## 2×1-reconstructed Si(001) with unrebonded SB steps, otherwise H-terminated, reaction SiH2Cl2(g) → SiH2Cl* + Cl* (dissociative adsorption) at two neighbouring atoms of a step's edge (bare Si and bare Si), 4.73 nm² supercell
transition-state theory on RPBE//r²SCAN+rVV10 results
remark: r2SCAN+rVV10 missed its lab check on barriers; a spin crossing wasn't calculated
log10 of the rate of crossing the barrier in s⁻¹ (from the gas at 1 Torr, per free site, 400 °C): -4.0
log10 of the rate of crossing the barrier in s⁻¹ (from the gas at 1 Torr, per free site, 600 °C): -2.7
log10 of the rate of crossing the barrier in s⁻¹ (from the gas at 1 Torr, per free site, 800 °C): -1.9
log10 of the rate of crossing the barrier in s⁻¹ (from the gas at 1 Torr, per free site, 1000 °C): -1.3

## OH-terminated amorphous SiO$_2$ (4.1 OH nm⁻²), etch step (*O)3SiF + H2S(g) → (*O)2SiF(SH) + *OH (H2S breaking the Si-O back bond), reacting Si: initial d(Si-F) = 1.58 Å, d(Si-O) = 1.60, 1.61, 1.63 Å, 1.63 Å bond broken, 1.45 nm² supercell
transition-state theory on HSE06-D3(BJ)//r²SCAN+rVV10 with a CCSD(T) cluster correction results
remark: r2SCAN+rVV10 missed its lab check on barriers; one patch of a glass that a learned potential made; one site of one small amorphous model; the reference surface relaxed to a lower form; the surface is metastable, as it has a lower form
log10 of the rate of crossing the barrier in s⁻¹ (from the gas at 1 Torr, per free site, 25 °C): -28.7
log10 of the rate of crossing the barrier in s⁻¹ (from the gas at 1 Torr, per free site, 250 °C): -15.6
log10 of the rate of crossing the barrier in s⁻¹ (from the gas at 1 Torr, per free site, 600 °C): -8.4
log10 of the rate constant of crossing the barrier in s⁻¹ (from the adsorbed state, 25 °C): -25.3
log10 of the rate constant of crossing the barrier in s⁻¹ (from the adsorbed state, 250 °C): -9.5
log10 of the rate constant of crossing the barrier in s⁻¹ (from the adsorbed state, 600 °C): -1.1

## H-covered Si(001)-2×1, reaction Si2Cl6(g) + H* → SiCl3* + SiHCl3(g) (exchange with a surface group; the two bonds swap partners) at a surface Ge atom next to Si, 2.36 nm² cell
transition-state theory on HSE06-D3(BJ)//r²SCAN+rVV10 results
remark: not checked against measurements; a lower path may exist
log10 of the rate of crossing the barrier in s⁻¹ (from the gas at 1 Torr, per free site, 400 °C): -12.1
log10 of the rate of crossing the barrier in s⁻¹ (from the gas at 1 Torr, per free site, 600 °C): -9.0
log10 of the rate of crossing the barrier in s⁻¹ (from the gas at 1 Torr, per free site, 800 °C): -7.0
log10 of the rate of crossing the barrier in s⁻¹ (from the gas at 1 Torr, per free site, 1000 °C): -5.6
log10 of the rate constant of crossing the barrier in s⁻¹ (from the adsorbed state, 400 °C): -4.3
log10 of the rate constant of crossing the barrier in s⁻¹ (from the adsorbed state, 600 °C): -0.3